Computed values

With r²SCAN, we obtain for monoclinic Na3Li2InO4 (C2, No. 5) a ΔH_f of -1.6 eV per atom. With AM05, we obtain for AgCaAsS4 (I-4) a ΔH_f of -0.5 eV per atom. Calculations on monoclinic Lu2CuAl3 (Cm, No. 8) with HSE06 yield a ΔH_f of -0.5 eV per atom. With PBEsol, we obtain for monoclinic K2SnSeTe (P21/m, No. 11) a ΔH_f of -0.8 eV per atom. Calculations on cubic Sc2RuNi (Fm-3m, No. 225) with SOGGA11 yield a ΔH_f of -0.6 eV per atom. Calculations on CsIrO2 (R-3m) with SevenNet-l3i5 (machine-learned potential) yield a ΔH_f of -0.7 eV per atom. Calculations on rhombohedral Pb3Ta2O8 (R-3m, No. 166) with MACE-MPA-0 (machine-learned potential) yield a ΔH_f of -2.1 eV per atom. With rev-vdW-DF2, we obtain for orthorhombic LaTiC (Pmmn, No. 59) (remark: doubtful: it includes the strain energy of another functional's geometry) a ΔH_f of -0.4 eV per atom. With LDA, we obtain for BiGaO2S (P4mm) (remark: doubtful: it includes the strain energy of another functional's geometry) a ΔH_f of -1.5 eV per atom. Calculations on Ni2GeS4 (I-42m) with PBEsol yield a ΔH_f of -0.3 eV per atom. Calculations on orthorhombic InGa3NP2As (Pmm2, No. 25) with PET-OMAD-S (machine-learned potential) yield a ΔH_f of -0.3 eV per atom. With HSE06, we obtain for trigonal InAl5As4Sb2 (P3m1, No. 156) (remark: doubtful: it includes the strain energy of another functional's geometry) a ΔH_f of -0.4 eV per atom. Calculations on monoclinic MnCuP4 (P2/m, No. 10) with PBEsol yield a ΔH_f of -0.3 eV per atom. With PET-MAD-S 1.6 (machine-learned potential), we obtain for orthorhombic Ag7AuSn2Sb2 (Fmm2, No. 42) a ΔH_f of 0.1 eV per atom. Calculations on tetragonal Ni5InP (P4/mmm, No. 123) with vdW-DF2 yield a ΔH_f of -0.2 eV per atom. Calculations on Al4P3As (P-4m2) with revTPSS yield a ΔH_f of -0.6 eV per atom. With r²SCAN, we obtain for rhombohedral NaMg4As3 (R-3m, No. 166) a ΔH_f of -0.8 eV per atom. Calculations on cubic Rb2LiSbCl6 (Fm-3m, No. 225) with HSE06 yield a ΔH_f of -1.6 eV per atom. Calculations on CrNi5 (P4/mmm) with MS-B86bl (remark: doubtful: it includes the strain energy of another functional's geometry) yield a ΔH_f of 0.0 eV per atom. With vdW-DF-cx, we obtain for rhombohedral B3AlAsSb3 (R3m, No. 160) (remark: doubtful: it includes the strain energy of another functional's geometry) a ΔH_f of 0.4 eV per atom. Calculations on eta-Ti3N2 (R-3m) with PBEsol yield a ΔH_f of -1.3 eV per atom. Calculations on tetragonal Zr2Cd3 (P4/nmm, No. 129) with r²SCAN+SOC yield a ΔH_f of -0.1 eV per atom. Calculations on orthorhombic BaPdAs2 (Cmcm, No. 63) with PBEsol yield a ΔH_f of -0.9 eV per atom. Calculations on tetragonal ZrTa3Ge4Te4 (I4mm, No. 107) with rVV10 yield a ΔH_f of -0.3 eV per atom.